DFT results

Ba2RuAlO6 (space group Fm-3m) was studied in optB88-vdW (remark: not the ground state), where its magnetic moment equals 0.26 μ_B/atom.
Within PBEsol+SOC, MoVS2Se2 (space group P3m1) (at 1 GPa) is found to have a magnetic moment of 0.12 μ_B/atom.
Within optB88-vdW, Sr2FeO2F2 (space group I4/mmm) (uniaxial strain ε = -1.2% along [110]) is found to have a magnetic moment of 0.46 μ_B/atom.
Within HSE12, Na2MnSnS4 (space group I-4) is found to have a magnetic moment of 0.00 μ_B/atom.
Cs2Pd2CoS4 (space group Fmmm) was studied in LDA+U, where its magnetic moment equals 0.33 μ_B/atom.
Within PBEsol, TiFe2Co2Au (space group Imm2) ((001) in-plane biaxial strain of +2%) (remark: doubtful) is found to have a magnetic moment of 1.02 μ_B/atom.
Within N12, Cu2SnSiO6 (space group Pmm2) (+1.5% shear deformation between [100] and [010]) (remark: not the ground state) is found to have a magnetic moment of 0.20 μ_B/atom.
Ni7Ag (space group Fm-3m) was studied in LDA, where its magnetic moment equals 0.47 μ_B/atom.
Within r2SCAN, YMoGe (space group P4/nmm) is found to have a magnetic moment of 0.13 μ_B/atom.
FeHCl6 (space group C2/m) (at 2 GPa) was studied in rVV10, where its magnetic moment equals 0.00 μ_B/atom.
Within TM, RuTiAl (space group I4mm) (+4.5% shear deformation between [110] and [001]) is found to have a magnetic moment of 0.25 μ_B/atom.
Within r²SCAN+SOC, MnPd5 (space group Cmmm) is found to have a magnetic moment of 0.93 μ_B/atom.